Computed values

Formula; Space group; System; Method; Remark; Surface energy per unit area [J m-2]; experiment
cinnabar-type cadmium telluride; -; (10-10) slab, 5.3 Å film; GGA-PBE; -; 0.22; -
T′-La2CuO4; I4/mmm; (100) surface, 5.9 Å film; optB88-vdW; doubtful: it includes the strain energy of another functional's geometry; 1.24; -
FeAsCl; Pmn2_1, orthorhombic; (010) slab, 5.7 Å film; PET-MAD-S 1.6 (machine-learned potential); -; 1.76; -
Y2ScInN4; R-3m; (11-20) surface, 6.7 Å film; GGA-PBEsol; -; 2.06; -
GeSiO4; P2_1/c, monoclinic; (010) slab, 8.7 Å film; GGA-PBE; -; 0.84; -
Mg4Sb2O; I4/mmm, tetragonal; (001) slab, 21.6 Å film; GGA-PBEsol; -; 0.52; -
WGeSi; I4mm, tetragonal; (100) slab, 4.9 Å film; GGA-PBE; -; 2.06; -
zinc-blende aluminum antimonide; -; (110) slab, 19.6 Å film; GGA-PBE; doubtful: it includes the strain energy of another functional's geometry; 0.55; -
NbTaO5; Cm, monoclinic; (010) slab, 5.8 Å film; r²SCAN; doubtful: it includes the strain energy of another functional's geometry; 0.78; -
Hf2PtCu; P4/mmm; (110) surface, 4.7 Å film; optB88-vdW; doubtful: it includes the strain energy of another functional's geometry; 1.84; -
TiHf2N3; P-3m1, trigonal; (10-10) slab, 8.1 Å film; GGA-PBEsol; -; 3.01; -
Cd2SSe; P4/mmm; (110) surface, 8.3 Å film; PET-MAD-S 1.6 (machine-learned potential); -; 0.33; -
zinc-blende tantalum monocarbide; -; (110) slab, 11.8 Å film; LDA; -; 2.61; TaC (phase not stated): mean surface energy 1.29 J/m² (1373 K)
Mn2SbBi; P-6m2, hexagonal; (11-20) slab, 8.4 Å film; GGA-PBE; -; 0.80; -
Ag (elemental silver); Fm-3m, cubic; (110) slab, 8.5 Å film; revPBE; doubtful: it includes the strain energy of another functional's geometry; 0.70; Ag (Fm-3m): mean surface energy 1.1 J/m²
TiSi (titanium monosilicide); Cmmm, orthorhombic; (010) slab, 12.3 Å film; GGA-PBEsol; -; 1.40; -